Computed values

Compound & Symmetry & Method & Result \\
\hline
PtCoV2 & P4/mmm & DFT-r2SCAN & states at Fermi level with spin-orbit coupling 0.81 per eV per atom; cohesive energy with spin-orbit coupling 5.12 eV/atom \\
Na2BiAcF8 & Pmmm & r2SCAN shifted to the HSE06 gap & onset of direct absorption at 1 per μm 6.75 eV; calculated onset above band gap 0.57 eV; onset of direct absorption at 10 per μm 6.98 eV; direct absorption at 589 nm 0.00 per μm; efficiency of an ideal solar cell 0.5 μm thick by direct absorption 0.0 % \\
AlFeLiF6 & P42nm & r2SCAN+U & nearest neighbours (Al–F) 1.80 Å; nearest neighbours (Li–F) 1.99 Å; nearest neighbours (Fe–F) 2.02 Å \\
Ni6Zn5In & Immm & DFT-r2SCAN & states at the Fermi level 0.30 per eV per atom \\
C16H13ClO3S & P-1 & r2SCAN+rVV10 & electron mass (along c) 4.0 m_e; electron mass (at 7° from the normal to the bc plane) 36 m_e \\
LaPd5Ge2 & Immm & DFT-r2SCAN & unscreened plasma energy of free electrons 3.42 eV; least unscreened plasma energy over polarisations 3.02 eV; lowest plasmon 12.80 eV; plasmonic quality −ε1/ε2 at 633 nm 0.25; sunlight absorbed by an opaque piece 40 %; daylight through a 10 nm film 27 % \\
AgNa2SbCl6 & R3 & r2SCAN+rVV10 & nearest neighbours (Sb–Cl) 2.67 Å; nearest neighbours (Ag–Cl) 2.68 Å; nearest neighbours (Na–Cl) 2.72 Å \\
UMnBa3S6 & R-3c & r2SCAN+rVV10 & electrons per atom (filled shells, Ba 5p) 6.0; band centre from the valence band top (filled shells, Ba 5p) -13.06 eV; electrons per atom (filled shells, Mn 3d) 5.3; band centre from the valence band top (filled shells, Mn 3d) -2.96 eV; electrons per atom (filled shells, U 6d) 2.5; electrons per atom (filled shells, U 5f) 2.9 \\
GdRbTeSe & R3m & r2SCAN+rVV10 & volume 34 Å³/atom \\
AgPdSrSi2 & I-4m2 & DFT-r2SCAN & wavelength (dip in reflectance) 420 nm; reflectance (dip in reflectance) 32 % \\
C15H13FN2O & C2 & r2SCAN+rVV10 & nearest neighbours (H–N) 1.01 Å; nearest neighbours (C–H) 1.08 Å; nearest neighbours (C–O) 1.24 Å; nearest neighbours (C–N) 1.28 Å; nearest neighbours (C–F) 1.35 Å; nearest neighbours (C–C) 1.38 Å \\
W3Se2S4 & P3m1 & r2SCAN+rVV10 & calculated least direct gap slope with log volume -1.54 eV; hydrostatic bulk modulus 36.3 GPa \\